Compound, Symmetry, Case, Theory, Remark, Result
CaGaAlS4, Cmcm, -, TM, doubtful: the cell isn't fully relaxed, V/N 22.5 Å³/atom
SOI2, P2_1/m, -, r2SCAN+D3(BJ)-ATM, -, formation energy from the elements -0.47 eV per atom
Sn3Pb3S2Se4, C2, -, PET-OMAD-S (machine-learned potential), -, formation energy from the elements -0.49 eV per atom
Pb4CdSnS6, P-3m1, -, DFT-PBEsol, -, bulk modulus K 64 GPa
Cu2ZnSiSe2Te2, Fmm2, under uniaxial strain of +2% in the [001] direction, DFT-PBEsol, -, ΔE vs. the undeformed cell 1.390 meV atom⁻¹; axial stress under uniaxial loading (tensile positive) 0.977 GPa
Ta2Mn2Ir3Rh, Fmmm, -, DFT-PBEsol, -, density of states within about 0.4 eV of the Fermi energy 0.764 states/eV per atom; near-EF spin polarization -27.92 %; isotropic shear modulus μ (Hill approximation) 149.6 GPa; aggregate Young's modulus Y (VRH) 380.8 GPa; highest Gamma-point phonon wavenumber of the calculated cell 243.1 cm⁻¹; largest single-site spin moment (m_max) 2.140 μB
Ba3PtO4, I4/mmm, -, BEEF-vdW, -, lowest optical phonon frequency at Γ (imaginary shown as negative) 23.48 cm⁻¹
Cd4Pt2InAl, P-6m2, on the lattice of Mg4Pt2InAl, DFT-r2SCAN, -, mean NN distance 2.687 Å; ⟨d⟩ from the Cd site to its 11 NNs 2.945 Å